Simulation summary

Compound, Symmetry, Theory, Hyperbolic bandwidth [eV], Average imaginary part of the interband relative permittivity (800–2500 nm)
Sc2Ti4Si3N3, C2/c, r²SCAN, 0.00, 40
Al5NiPd4, P4/mmm, r²SCAN, 0.00, 3.9
Ca3In2Zn2, Cmmm, r²SCAN, 0.00, 26
PrNi9Si2, I41/amd, r²SCAN, 0.00, 59
Al15Ca2Mg2, R-3m, r²SCAN, 0.00, 78
Ga2PdRhSr, P4/nmm, r²SCAN, 0.00, 40
AgBiIn3, P21/m, r2SCAN+rVV10, 0.00, 77
HfMgPt4Zn2, P4/mmm, r²SCAN, 0.00, 28
Au2In2Y, Pmmn, r²SCAN, 0.00, 35
BInIrNi2, P4/mmm, r²SCAN, 0.00, 25
ScTa4C5, R-3m, r²SCAN, 0.00, 30
Ca3Ga9Al2, Immm, r²SCAN, 0.00, 37
Sr2Pd3ZnAl4, P-4m2, r²SCAN, 0.00, 41
ordered Ta2.5Nb2.5W, C2/m, r²SCAN, 0.00, 35
Ag2In2Bi, P4/mbm, r²SCAN, 0.00, 73
HfNbAl2, P4/mmm, r²SCAN, 0.00, 33
SbTe2Se6, C2/m, r2SCAN+rVV10, 0.00, 8.1
Ge2SnY, P4/mmm, r²SCAN, 0.00, 56
AgBaSrZn, Amm2, r²SCAN, 0.00, 36
CaGa3Ni, Cmcm, r²SCAN, 0.00, 40
BaCa2Pd2, C2/m, r²SCAN, 0.00, 26
Sr3ZnIn2, Cmmm, r²SCAN, 0.00, 21
Ag3F3I, C2/m, r²SCAN, 1.21, 4.8
Bi3Ni, P21/m, r2SCAN+rVV10, 0.00, 46
AuPt3Sn6, R-3m, r²SCAN, 0.00, 42
ordered Hf0.5Ti0.5P, P63mc, r²SCAN, 0.00, 36
PTe2Zr6, P-62m, r²SCAN, 0.00, 33
AlPtSrZn, R3m, r²SCAN, 0.00, 30
Ba2In3Pd2, C2/m, r²SCAN, 0.00, 30
Cu3La2Si5, Ibam, r²SCAN, 0.00, 40
AlCuMn, P4/nmm, r²SCAN, 0.00, 35
Zr6NiAl2, P-62m, r²SCAN, 0.00, 29